Simulation summary

[WC] HfRb₂Cl₂I₄ in C2/m, #12, +1% strain applied along the [100] axis: calculated energy band gap = 2.31 eV
[HSE06+D3(BJ)] Hg₅CdS₄Se₂ in P1, #1: ΔH_f = -0.38 eV atom⁻¹
[GGA-PBEsol] half-Heusler PdScSb: average volume per atom = 20.8 Å³ per atom
[PBEsol+DMFT] NiIrY₂B₂N₂ in P4̄m2, #115: largest persistent d-electron local moment in the paramagnet = 0.027 Bohr magnetons, largest instantaneous d-shell magnetic moment = 1.044 Bohr magnetons, mass enhancement factor = 1.046
[HSE12s] Al₂NaRbSi₂ in P4mm, #99: calculated energy band gap = 0.00 eV
[GGA-PBEsol] PbBeSSe in R3m, #160: G_Hill = 13.18 GPa, VRH-averaged elastic modulus E = 33.51 GPa, C11 = 111.1 GPa, C12 = 38.77 GPa, C13 = 5.63 GPa
[r²SCAN] Hg₄CdS₅ in Imm2, #44 (remark: doubtful: the gap is so narrow that the bands may be crossed or inverted): calculated energy band gap = 0.10 eV
[GGA-PBEsol] SnAg₂NiTe₄ in I4̄2m, #121: ΔH_f = -0.05 eV atom⁻¹
[GGA-PBEsol] GaPt₂Ag in I4/mmm, #139: basal-plane ρλ = 13.24 10⁻¹⁶ Ω m², ρλ along the c-axis = 7.919 10⁻¹⁶ Ω m²
[HSE] MgCO3 in P321, -2% uniaxial strain along [0001]: calculated energy band gap = 7.00 eV
[r2SCAN+D3(BJ)-ATM] GaV₄C₂P in P6̄m2, #187: electronic density of states near the Fermi level (within about 0.2 eV) = 0.492 states/eV per atom
[DD-r2SCANH] AlSI in C2/m: calculated energy band gap = 3.58 eV
[HSE] Hg₂LiNaI₆ in Cm, #8: calculated energy band gap = 2.38 eV
[DFT-LDA] PtFe2 in Fm-3m (remark: without LO-TO splitting): highest optical phonon frequency at Γ = 216 cm^-1
[GGA-PBEsol] RuFrF₆ in R3̄, #148: calculated energy band gap = 1.26 eV
[r²SCAN] InRbGeBr₆ in P312, #149: average volume per atom = 37.3 Å³ per atom
[DFT-LDA] hexagonal vanadium diboride: ΔH_f = -0.80 eV atom⁻¹ [experimental value: formation enthalpy = -203.9 kJ/mol (hexagonal)]
[HSE12] NaRbTeBr₄Cl₂ in C2, #5: calculated smallest direct gap = 3.763 eV, G_Hill = 3.43 GPa, VRH-averaged elastic modulus E = 9.15 GPa, VRH Poisson's ratio = 0.334, longitudinal acoustic velocity (polycrystalline average) = 2.123 km/s, S-wave velocity of the polycrystalline material = 1.060 km/s
[SOGGA] ScHfGa6 in P4/mmm (remark: doubtful): electronic density of states near the Fermi level (within about 0.2 eV) = 0.243 states/eV per atom
[OFR2] AuNiCa₂N in P4/mmm, #123: average volume per atom = 17.6 Å³ per atom
[vdW-DF3-opt1] V₂Se in P4/nmm, #129 (remark: without LO-TO splitting): highest optical phonon frequency at Γ = 324 cm^-1
[GGA-PBEsol] Zn₂MgS₂Te in Imm2, #44: orientationally averaged effective hole mass (harmonic average) = 0.558 mₑ, G_Hill = 22.08 GPa, VRH-averaged elastic modulus E = 59.01 GPa, VRH Poisson's ratio = 0.336, longitudinal acoustic velocity (polycrystalline average) = 4.644 km/s
[GGA-PBEsol] SbAl₃As₄ in P3m1, #156: electronic density of states near the Fermi level (within about 0.2 eV) = 0.235 states/eV per atom
[PET-MAD-S 1.6 (machine-learned potential)] PdInSn in Cmmm: bulk modulus = 69 GPa